The (110) facet of CaB6 [Pm-3m] (11.7 Å thick layer) was studied in DFT-r2SCAN, where its surface energy equals 3.14 J/m².
Within DFT-PBE, the (11-20) facet of ordered In0.25Al0.75P [P3m1] (4.0 Å thick layer) is found to have a surface energy of 0.59 J/m².
The (010) facet of ordered W0.5Mo0.5 [Cmmm] (11.1 Å thick layer) was studied in DFT (LDA) (remark: doubtful: it includes the strain energy of another functional's geometry), where its surface energy equals 3.59 J/m².
Within DFT-r2SCAN, the (001) facet of PbWS4 [I41/a] (3.9 Å thick layer) (remark: doubtful: it includes the strain energy of another functional's geometry) is found to have a surface energy of 0.11 J/m².
Within DFT-r2SCAN, the (11-20) surface of CdHgSeTe [P3m1] (11.4 Å film) (remark: doubtful: it includes the strain energy of another functional's geometry) is found to have a surface energy of 0.17 J/m².
Within PET-OMat-S (machine-learned potential), the (001) surface of CuZnS4 [P21/c] (8.9 Å film) is found to have a surface energy of 0.16 J/m².
Within DFT-PBE, the (11-20) facet of Ge3C [P3m1] (7.1 Å thick layer) (remark: doubtful: it includes the strain energy of another functional's geometry) is found to have a surface energy of 0.26 J/m².
Within DFT-PBEsol, the (010) facet of ordered Hf0.5Zr0.5S2 [P21/m] (3.8 Å thick layer) is found to have a surface energy of 0.45 J/m².
Within PBE+D3, the (010) facet of orthorhombic CsPbBr3 (9.1 Å thick layer) (remark: doubtful: it includes the strain energy of another functional's geometry) is found to have a surface energy of 0.27 J/m².
The (110) surface of TiTaGe2Si2 [F222] (8.4 Å film) was studied in DFT-r2SCAN (remark: doubtful: it includes the strain energy of another functional's geometry), where its surface energy equals 2.18 J/m².
Within LDA (VWN), the (110) surface of rock-salt ScN [Fm-3m] (15.8 Å film) (remark: doubtful: it includes the strain energy of another functional's geometry) is found to have a surface energy of 3.09 J/m².
The (111) surface of α′-Ag3In [Pm-3m] (4.9 Å film) was studied in r²SCAN+D4 (remark: doubtful: it includes the strain energy of another functional's geometry), where its surface energy equals 0.90 J/m².
The (110) surface of zinc-blende AlP [F-43m] (7.7 Å film) was studied in DFT-r2SCAN (remark: doubtful: it includes the strain energy of another functional's geometry), where its surface energy equals 1.03 J/m².
Within PBE+D3(BJ), the (11-20) surface of CdBeSeTe [P3m1] (12.5 Å film) (remark: doubtful: it includes the strain energy of another functional's geometry) is found to have a surface energy of 0.46 J/m².
Within CHGNet 0.3.0 (machine-learned potential), the (11-20) facet of ordered Zr0.5Ti0.5N [R-3m] (4.6 Å thick layer) is found to have a surface energy of 1.45 J/m².
Within PET-OMat-S (machine-learned potential), the (001) facet of rock-salt SnTe (6.3 Å thick layer) is found to have a surface energy of 0.09 J/m².
Within DFT-PBE, the (100) facet of Sr2MgWO6 [I4/m] (11.3 Å thick layer) is found to have a surface energy of 1.20 J/m².
The (001) facet of rock-salt GaN (6.4 Å thick layer) was studied in r²SCAN+D3(BJ) (remark: doubtful: it includes the strain energy of another functional's geometry), where its surface energy equals 1.54 J/m².
Within DFT-r2SCAN, the (100) facet of stannite Cu2CdGeSe4 [I-42m] (11.5 Å thick layer) (remark: doubtful: it includes the strain energy of another functional's geometry) is found to have a surface energy of 0.71 J/m².
Within rSCAN, the (11-20) facet of ordered MgS0.6Se0.4 [R3m] (6.2 Å thick layer) (remark: doubtful: it includes the strain energy of another functional's geometry) is found to have a surface energy of 0.60 J/m².
Within DFT (LDA), the (100) facet of LaNi2SnSi [I4mm] (8.5 Å thick layer) (remark: doubtful: it includes the strain energy of another functional's geometry) is found to have a surface energy of 1.42 J/m².
Within DFT (LDA), the (010) surface of CoNiGeSi [P21/m] (8.1 Å film) (remark: doubtful: it includes the strain energy of another functional's geometry) is found to have a surface energy of 2.19 J/m².
Within DFT-PBEsol, the (10-10) facet of MgAl [R-3m] (4.4 Å thick layer) is found to have a surface energy of 0.89 J/m².
In experiments on CaF2 (phase not stated), the surface energy is 0.45 J/m² (78 K). Within DFT-r2SCAN, the (010) facet of CaF2 [Pmc21] (4.2 Å thick layer) is found to have a surface energy of 0.70 J/m².
Within DFT-PBE, the (100) facet of Ti2Mo2CN [Imm2] (6.3 Å thick layer) is found to have a surface energy of 2.01 J/m².
The (110) facet of pretulite (ScPO4) (7.0 Å thick layer) was studied in RPBE (remark: doubtful: it includes the strain energy of another functional's geometry), where its surface energy equals 0.62 J/m².
Within MACE-MPA-0 (machine-learned potential), the (010) surface of monoclinic Li2ZrO3 [C2/c] (9.1 Å film) is found to have a surface energy of 2.07 J/m².
Within PET-OMat-S (machine-learned potential), the (010) facet of MnCoP [Pnma] (6.8 Å thick layer) is found to have a surface energy of 2.09 J/m².
The (11-20) facet of AgCu [P3m1] (5.5 Å thick layer) was studied in EAM (force field), where its surface energy equals 1.11 J/m².
The (001) facet of rutile GeO2 (7.3 Å thick layer) was studied in DFT-PBE, where its surface energy equals 2.02 J/m².
Within DFT-PBEsol, the (110) facet of NiCuSe2S2 [P2/m] (8.7 Å thick layer) is found to have a surface energy of 0.31 J/m².
The (100) facet of VWMoSi6 [Fmm2] (6.8 Å thick layer) was studied in DFT-PBE, where its surface energy equals 2.16 J/m².